According to HSE06 ΔSCF on r2SCAN geometries, a Zn atom (neighbours O at 1.91, 1.96 and 2.02 Å; H at 1.76 Å; nearest metal Ga at 2.93 Å; 1.76 Å from the defect) at an O vacancy holding one H (charge +1; as H on metal; the missing O was bonded to 2 In, 1 Ga and 1 Zn; nearest metals In at 2.0 Å, Zn at 2.1 Å, Ga at 2.2 Å, In at 2.8 Å and Zn at 3.2 Å) in InGaZnO4 in the amorphous state (remark: not checked against measurements; a learned potential made the glass; without the cell's charged background, about 0.2 eV higher per unit of positive charge) has a core-level Zn 2p binding-energy shift (relative to its element's mean in the defect-free film) of 0.37 eV.